{"compound": "TiMo3Ga2C2", "space_group": "P3m1", "system": "Mn substituting for Mo (site 2 of 3), 1 in 12", "method": "r2SCAN", "DOS within ~0.4 eV of E_F [states/eV per atom]": 0.438, "spin polarisation of the electronic states near the Fermi level [%]": -6.95, "net magnetic moment of the simulation cell (spin only) [Bohr magnetons]": 3.261, "largest atomic spin magnetic moment [Bohr magnetons]": 3.131}
{"compound": "Ag1 Sc2 Zr2", "space_group": "I4/mmm, #139", "method": "r2SCAN", "DOS within ~0.4 eV of E_F [states/eV per atom]": 1.180}
{"compound": "As3 Ge3 La10", "space_group": "P-62m, #189", "system": "Ga dopant on a Ge site, 1 in every 6 substituted", "method": "SOGGA", "DOS within ~0.4 eV of E_F [states/eV per atom]": 1.022}
{"compound": "O1 S1 U1", "space_group": "P4/nmm, #129", "system": "Br dopant on a S site, 1 in every 8 substituted", "method": "HSE06", "remark": "doubtful", "DOS within ~0.4 eV of E_F [states/eV per atom]": 0.087, "spin polarisation of the electronic states near the Fermi level [%]": 72.90}
{"compound": "Ti2Pt2Cu2InAl", "space_group": "P-4m2", "method": "HSE06", "DOS within ~0.4 eV of E_F [states/eV per atom]": 0.276}
{"compound": "AgAl2Te4", "space_group": "P-42m", "system": "neutral Te interstitial, 28-atom cell", "method": "WC", "DOS within ~0.4 eV of E_F [states/eV per atom]": 0.321}
{"compound": "Nb1 Ti2 Zn1", "space_group": "I4/mmm, #139", "method": "HSE06", "DOS within ~0.4 eV of E_F [states/eV per atom]": 0.724}
{"compound": "Co1 Fe2 Ni3", "space_group": "Cmmm, #65", "system": "neutral C interstitial, 36-atom host supercell", "method": "r2SCAN+rVV10", "DOS within ~0.4 eV of E_F [states/eV per atom]": 0.562, "spin polarisation of the electronic states near the Fermi level [%]": -51.14, "net magnetic moment of the simulation cell (spin only) [Bohr magnetons]": 56.6, "largest atomic spin magnetic moment [Bohr magnetons]": 3.052}
{"compound": "Au3 Sn1 Sr2 Zn4", "space_group": "P-4m2, #115", "system": "Ba dopant on a Sr site, doped with 12.5% barium", "method": "HSE06", "DOS within ~0.4 eV of E_F [states/eV per atom]": 0.384}
{"compound": "Ag4 Al1 Mg3", "space_group": "I4/mmm, #139", "system": "Au dopant on a Mg site (14-fold site), doped with 6.67% gold", "method": "r2SCAN+SOC", "DOS within ~0.4 eV of E_F [states/eV per atom]": 0.236}
{"compound": "La2NiCuGe4", "space_group": "C2", "system": "Pb substituting for Ge (site 2 of 4), 1 in 16", "method": "PBEsol", "DOS within ~0.4 eV of E_F [states/eV per atom]": 0.360}
{"compound": "Chevrel-phase SrMo6S8", "method": "r2SCAN", "DOS within ~0.4 eV of E_F [states/eV per atom]": 0.498}
{"compound": "Ag1 Hf2 N1 Zr1", "space_group": "P4/mmm, #123", "system": "neutral B interstitial, 30-atom host supercell", "method": "HSE12s", "DOS within ~0.4 eV of E_F [states/eV per atom]": 0.354}
{"compound": "Nb14 Rh1 W1", "space_group": "Cmmm, #65", "system": "neutral missing Nb atom (site 2 of 6), 32-atom host supercell", "method": "HISS", "DOS within ~0.4 eV of E_F [states/eV per atom]": 0.852}
{"compound": "C1 Ga2 Ti6", "space_group": "P-62m, #189", "system": "neutral H interstitial, 27-atom host supercell", "method": "PBEsol", "DOS within ~0.4 eV of E_F [states/eV per atom]": 0.819}
{"compound": "MgY2In9", "space_group": "P4/mmm", "system": "neutral Y-on-In antisite (site 1 of 4), 24-atom cell", "method": "r2SCAN+SOC", "DOS within ~0.4 eV of E_F [states/eV per atom]": 0.463}
{"compound": "Ti1 Zn4 Zr1", "space_group": "F-43m, #216", "system": "In dopant on a Zn site, 1 in every 16 substituted", "method": "r2SCAN", "DOS within ~0.4 eV of E_F [states/eV per atom]": 0.412, "spin polarisation of the electronic states near the Fermi level [%]": -4.02, "net magnetic moment of the simulation cell (spin only) [Bohr magnetons]": 10.01, "largest atomic spin magnetic moment [Bohr magnetons]": 1.485}
{"compound": "Au8AgZn5", "space_group": "I-4", "system": "Mg substituting for Zn (site 1 of 2), 1 in 10", "method": "mTASK", "DOS within ~0.4 eV of E_F [states/eV per atom]": 0.245}
{"compound": "TaNbCAs", "space_group": "P63mc", "system": "Ti substituting for Ta, 1 in 8", "method": "r2SCAN+SOC", "DOS within ~0.4 eV of E_F [states/eV per atom]": 0.312}
{"compound": "Si2 V1", "space_group": "I4/mmm, #139", "method": "OFR2", "DOS within ~0.4 eV of E_F [states/eV per atom]": 0.426}
{"compound": "Ta3CrAl2C2", "space_group": "P3m1", "system": "neutral Cr vacancy, 32-atom cell", "method": "r2SCAN", "DOS within ~0.4 eV of E_F [states/eV per atom]": 0.358}
{"compound": "Al4 Au3 Sn1 Y2", "space_group": "C222, #21", "system": "Zn dopant on an Al site (site 1 of 3), 1 in every 12 substituted", "method": "PBEsol", "remark": "doubtful: it relaxed to a cell whose proportions differ from the given one's by over 8%", "DOS within ~0.4 eV of E_F [states/eV per atom]": 0.341}
{"compound": "S2 Se5 Te1 Zr4", "space_group": "P3m1, #156", "method": "GFN1-xTB (tight binding)", "DOS within ~0.4 eV of E_F [states/eV per atom]": 0.945}
{"compound": "B1 P2 Ti6", "space_group": "P-62m, #189", "system": "neutral missing P atom, 27-atom host supercell", "method": "r2SCAN+D3(BJ)-ATM", "DOS within ~0.4 eV of E_F [states/eV per atom]": 0.584}
{"compound": "ZrTaCo4", "space_group": "F-43m", "system": "neutral Ta-on-Zr antisite, 24-atom cell", "method": "PBEsol", "DOS within ~0.4 eV of E_F [states/eV per atom]": 1.352, "spin polarisation of the electronic states near the Fermi level [%]": -14.62, "net magnetic moment of the simulation cell (spin only) [Bohr magnetons]": 5.932, "largest atomic spin magnetic moment [Bohr magnetons]": 0.454}
{"compound": "F6 Hg2 Nb1", "space_group": "P-31m, #162", "system": "neutral Nb antisite on the Hg site, 27-atom host supercell", "method": "LDA", "DOS within ~0.4 eV of E_F [states/eV per atom]": 0.336}
{"compound": "PtPd2Ni5", "space_group": "Pmm2", "system": "neutral Ni vacancy (site 5 of 5), 32-atom cell", "method": "r2SCAN", "remark": "doubtful: the cells may be in different spin or electronic states, so their differences needn't come from the stated change", "DOS within ~0.4 eV of E_F [states/eV per atom]": 1.050, "spin polarisation of the electronic states near the Fermi level [%]": -69.18, "net magnetic moment of the simulation cell (spin only) [Bohr magnetons]": 20.24}
{"compound": "IrMoO5", "space_group": "Amm2", "system": "Ta substituting for Mo, 1 in 4", "method": "HSE06", "remark": "doubtful: the average over energy may be far from the value at the Fermi level itself, and can even change the other way", "DOS within ~0.4 eV of E_F [states/eV per atom]": 0.197}
{"compound": "Al3 Ni4 Zn1", "space_group": "P4/mmm, #123", "system": "Cd dopant on an Al site (site 1 of 2), 1 in every 12 substituted", "method": "PBEsol", "DOS within ~0.4 eV of E_F [states/eV per atom]": 0.497}
{"compound": "Ru3AuAl4", "space_group": "Pmmm", "system": "Co substituting for Ru (14-fold site), 1 in 12", "method": "PBEsol", "DOS within ~0.4 eV of E_F [states/eV per atom]": 0.253}
{"compound": "L12 CoPt3", "system": "Hf dopant on a Co site, 1 in every 8 substituted", "method": "HSE06", "DOS within ~0.4 eV of E_F [states/eV per atom]": 0.550, "spin polarisation of the electronic states near the Fermi level [%]": -1.42, "net magnetic moment of the simulation cell (spin only) [Bohr magnetons]": 23.66, "largest atomic spin magnetic moment [Bohr magnetons]": 2.528}
{"compound": "Br1 S11 Sn6 Te4 Zr2", "space_group": "Cm, #8", "method": "PBEsol", "DOS within ~0.4 eV of E_F [states/eV per atom]": 0.235}